First-principles data

According to PBEsol, the In(Al) defect in trigonal Sc₂Pd₃Al (P3̄m1, No. 164) (1 in 8) has a ΔE_sub of 0.34 eV.
At the LDA level, the As(Sb) defect in B2 USb (1 in 16) shows a ΔE_sub of -0.62 eV.
According to optB86b-vdW, As substituting for Si in CaCo2SiGe (I4mm) (1 in 5) (remark: doubtful: it includes the strain energy of another functional's geometry) has a ΔE_sub of -0.04 eV.
At the vdW-DF3-opt1 level, Sc substituting for Ta in TaCo2Cu (P4/mmm) (1 in 8) (remark: doubtful: it includes the strain energy of another functional's geometry) shows a ΔE_sub of -0.35 eV.